First-principles data

We ran GGA-PBE on the (112̄0) face of trigonal Li₅Al₄ in P3̄m1 (slab thickness = 6.7 Å) and found that its surface energy is 0.8 J/m2.
When the (0001) face of ilmenite-type LiTaO₃ (slab thickness = 14.5 Å) is calculated with GGA-PBE, the surface energy is 0.2 J/m2.
When the (100) face of orthorhombic TaNbO₅ in Pmn2₁ (slab thickness = 5.8 Å) is calculated with GGA-PBE, the surface energy is 0.6 J/m2.
When the (110) face of chalcopyrite MgGeP₂ (slab thickness = 6.1 Å) is calculated with SevenNet-0 (machine-learned potential), the surface energy is 0.7 J/m2.
We ran MACE-MPA-0+D3(BJ) (machine-learned potential) on the (100) face of columbite-type SnO₂ (slab thickness = 7.2 Å) and found that its surface energy is 1.9 J/m2.
When the (110) face of orthorhombic PtSn₄ in Ccce (slab thickness = 8.3 Å) is calculated with SevenNet-l3i5 (machine-learned potential), the surface energy is 0.4 J/m2.
When the (001) face of cubic HfOS in P2₁3 (slab thickness = 11.3 Å) is calculated with DFT-LDA, the surface energy is 1.9 J/m2.
We ran GGA-PBEsol on the (110) face of tetragonal ordered Hf₀.₅Zr₀.₅C in P4/mmm (slab thickness = 7.0 Å) and found that its surface energy is 1.9 J/m2.
When the (010) face of FeB-type TiSi in Pnma (slab thickness = 9.1 Å) is calculated with PW91 (remark: doubtful: it includes the strain energy of another functional's geometry), the surface energy is 1.9 J/m2.
We ran GGA-PBE on the (010) face of orthorhombic Zr₄CN in Cmmm (slab thickness = 11.5 Å) (remark: doubtful: it includes the strain energy of another functional's geometry) and found that its surface energy is 1.9 J/m2.
When the (010) face of orthorhombic YTlBr₄ in Cmmm (slab thickness = 5.2 Å) is calculated with GGA-PBE (remark: doubtful: it includes the strain energy of another functional's geometry), the surface energy is 0.0 J/m2.
When the (100) face of beta-Ga₂O₃ in C2/m (slab thickness = 12.1 Å) is calculated with GGA-PBE, the surface energy is 0.5 J/m2.
We ran PBE+D3(BJ) on the (112̄0) face of rhombohedral ordered Cd₀.₂Zn₀.₈S₀.₈Te₀.₂ in R3m (slab thickness = 6.0 Å) (remark: doubtful: it includes the strain energy of another functional's geometry) and found that its surface energy is 0.6 J/m2.
We ran MEAM (force field) on the (100) face of orthorhombic Pd₃Fe in Pmmn (slab thickness = 8.9 Å) and found that its surface energy is 1.7 J/m2.
When the (001) face of eta-AuSn₄ in Ccce (slab thickness = 13.3 Å) is calculated with rev-vdW-DF2 (remark: doubtful: it includes the strain energy of another functional's geometry), the surface energy is 0.6 J/m2.
When the (100) face of tetragonal HgCd₂SeTe₂ in I4̄m2 (slab thickness = 9.2 Å) is calculated with GGA-PBE, the surface energy is 0.2 J/m2.